| compound | symmetry | method | result |
|---|---|---|---|
| Ba2AgAu3Sn4 | P-4m2 | r2SCAN meta-GGA | mean Bader basin volume (Ba) 27.2 Å³; mean Bader basin volume (Ag) 23.2 Å³; mean Bader basin volume (Au) 28.4 Å³; mean Bader basin volume (Sn) 25.1 Å³ |
| ilmenite-type ZnTiO3 | R-3 | r2SCAN meta-GGA | gap slope with pressure 2.2 meV/GPa; calculated gap slope with log volume -0.43 eV; calculated least direct gap slope with log volume -0.45 eV; hydrostatic bulk modulus 191 GPa |
| Nb5Co | Cmmm | r2SCAN meta-GGA | absorption of a small sphere in water (400 to 700 nm) 12 μm²/μm³; absorption of a small sphere in water (700 to 1350 nm) 3.4 μm²/μm³ |
| SrNi4Au8 | I4/mmm | r2SCAN meta-GGA | states at the Fermi level per eV per atom of its element (Sr 4d) 0.20; states at the Fermi level per eV per atom of its element (Ni 3d) 1.08; states at the Fermi level per eV per atom of its element (Au 5d) 0.10 |
| BaVO(H2PO4)(PO4)·H2O | P21/c | r²SCAN+U shifted to the HSE06 gap | onset of direct absorption at 1 per μm 4.02 eV; calculated onset above band gap 0.11 eV; onset of direct absorption at 10 per μm 6.16 eV; direct absorption at 589 nm 0.00 per μm; efficiency of an ideal solar cell 0.5 μm thick by direct absorption 0.0 % |
| Sc6GaAl3 | P2_1/m | r2SCAN meta-GGA | field gradient Vzz (Ga) 0.83 ×10²¹ V/m²; field gradient's asymmetry (Ga) 0.47; quadrupole coupling size (Ga) 3.45 MHz; highest NQR line (Ga) 1.79 MHz |
| NbS2Br2 | C2/m | r²SCAN+rVV10 | hole density of states mass 4.8 m_e; effective density of valence states at 300 K 2.7e+20 per cm³; distance to the next valence band 0.73 eV |
| MgPtCuGa | F-43m | r2SCAN meta-GGA | wavelength (dip in reflectance) 510 nm; reflectance (dip in reflectance) 30 % |